We ran r2SCAN on HSE06 geometries on Si_{Al}–Zr_{Al} in wurtzite aluminum nitride (charge 0, spin 1, about C1 symmetry, nucleus: N with 1 Si at 1.71 Å, 2 Al at 1.86 to 1.92 Å and 1 Zr at 2.18 Å, 2.18 Å from the atom with the most spin) (remark: the sign means little, as η is near 1) and found that its quadrupole coupling eQVzz/h of ¹⁴N is -1.08 MHz.